[r²SCAN+rVV10] TlScO2 [R-3m]: shear modulus = 51 GPa, Young's modulus = 134 GPa
[r2SCAN] AlLiSi2As4 [Pmn21]: shear modulus = 36 GPa, Young's modulus = 90 GPa
[r2SCAN] η-Sn4Au [Ccce]: shear modulus = 14 GPa, Young's modulus = 40 GPa [expt.: Sn4Au (Aea2): Young's modulus 71.1 GPa (bulk specimen, resonance)]
[r2SCAN] RaSr2O6 [C2/c]: shear modulus = 34 GPa, Young's modulus = 88 GPa
[r²SCAN+rVV10] MgCaAsI [P3m1]: shear modulus = 18 GPa, Young's modulus = 48 GPa
[r2SCAN] Zn2H2O [I-4m2]: shear modulus = 19 GPa, Young's modulus = 45 GPa
[r2SCAN] Fe2MnTi2Si [Cmcm]: shear modulus = 105 GPa, Young's modulus = 255 GPa
[r2SCAN] In2PtPd [P-3m1]: shear modulus = 25 GPa, Young's modulus = 69 GPa
[r2SCAN] HfCo3B2 [P6/mmm]: shear modulus = 176 GPa, Young's modulus = 434 GPa
[r2SCAN] LaYRh2 [Amm2]: shear modulus = 25 GPa, Young's modulus = 67 GPa
[r²SCAN+rVV10] BiAu2ScLa4 [I4/mcm]: shear modulus = 22 GPa, Young's modulus = 59 GPa
[r2SCAN] CoMnSi2 [P21]: shear modulus = 114 GPa, Young's modulus = 288 GPa
[r2SCAN] Ti4P2N3 [P63/mmc]: shear modulus = 95 GPa, Young's modulus = 250 GPa
[r2SCAN] GaPd2Mg [P63/mmc]: shear modulus = 35 GPa, Young's modulus = 96 GPa
[r²SCAN+rVV10] Rb4NaY2TaO8 [Cmce]: shear modulus = 50 GPa, Young's modulus = 127 GPa
[r2SCAN] GeF4 [Cmce]: shear modulus = 19 GPa, Young's modulus = 47 GPa
[r2SCAN] farringtonite Mg3P2O8: shear modulus = 46 GPa, Young's modulus = 116 GPa
[r²SCAN+rVV10] InSb2Se3S3 [P-31m]: shear modulus = 16 GPa, Young's modulus = 40 GPa
[r2SCAN] Ti10O19 [C2/m]: shear modulus = 60 GPa, Young's modulus = 155 GPa
[r²SCAN+rVV10] MgIn2SiP4 [Pc]: shear modulus = 35 GPa, Young's modulus = 90 GPa
[r2SCAN] Li3PSe4 [Pmn21]: shear modulus = 11 GPa, Young's modulus = 30 GPa
[r2SCAN] HfBi12O20 [I23]: shear modulus = 33 GPa, Young's modulus = 83 GPa
[r2SCAN] C1b RhMnSb: shear modulus = 37 GPa, Young's modulus = 101 GPa
[r2SCAN] Cs3CuMgSF4 [P21/m]: shear modulus = 7 GPa, Young's modulus = 18 GPa